First-principles data

| Crystal | Space group | Functional | Remark | Formation energy [eV per atom] |
|---|---|---|---|---|
| Pb3C2Ge | Imm2 | MS1 | doubtful: it includes the strain energy of another functional's geometry | 1.17 |
| AgSbSn | Amm2 | PET-OMat-S (machine-learned potential) | doubtful: it relaxed to a cell whose proportions differ from the given one's by over 8% | 0.09 |
| Pt7Au | Fm-3m | LAK | doubtful: it includes the strain energy of another functional's geometry | 0.07 |
| Mo3S3Se2Te | Cm | r2SCAN+D3(BJ) | - | -0.82 |
| Ba6ZrSe5O3 | Fmm2 | r2SCAN+D3(BJ)-ATM | doubtful: it includes the strain energy of another functional's geometry | -2.47 |
| WMoS4 | P-6m2 | LDA | doubtful: it includes the strain energy of another functional's geometry | -1.07 |
| Al3InN2PAs | Cm | HSE06 | - | -0.36 |
| In2Ga3As3Sb2 | R3m | MACE-MPA-0 (machine-learned potential) | - | -0.19 |
| MgThBr6 | P-31m | r2SCAN+rVV10 | doubtful: it includes the strain energy of another functional's geometry | -2.01 |
| Mg4ZnS4Te | Imm2 | r2SCAN | - | -1.37 |
| BaIr2Ni | R3m | LDA | doubtful: it includes the strain energy of another functional's geometry | -0.04 |
| Cu2SnSTeSe | P21 | MACE-MPA-0 (machine-learned potential) | - | -0.24 |
| RaAuSF | P4/nmm | LDA | - | -1.97 |
| zirconium tungstate | P-3m1 | rVV10 | doubtful: it relaxed to a cell whose proportions differ from the given one's by over 8% | -2.64 |
| Y2PdCdAl4 | Amm2 | PBEsol | - | -0.57 |
| NaAg4I5 | I4/mmm | r2SCAN+D3(BJ)-ATM | doubtful: it includes the strain energy of another functional's geometry | -0.68 |
| HfV2Ga4 | I4/mmm | SevenNet-l3i5 (machine-learned potential) | - | -0.35 |
| Rb2MgGeTe4 | I-42m | r2SCAN | - | -0.87 |
| GeSn2Se6 | C2/m | MACE-MPA-0 (machine-learned potential) | doubtful: it includes the strain energy of another functional's geometry | -0.26 |
| FrCs3Br4 | Cmmm | TM | doubtful: it includes the strain energy of another functional's geometry | -1.94 |
| Ni2Ag3 | R-3m | r2SCAN | - | 0.28 |
| BaSr2Cu3O6 | C2/m | LDA | doubtful: it includes the strain energy of another functional's geometry | -2.01 |
| SrTiPt2Al | I-4m2 | PET-MAD-S 1.6 (machine-learned potential) | - | -1.00 |
| Cs4TlF5 | I4 | r2SCAN-L | - | -2.57 |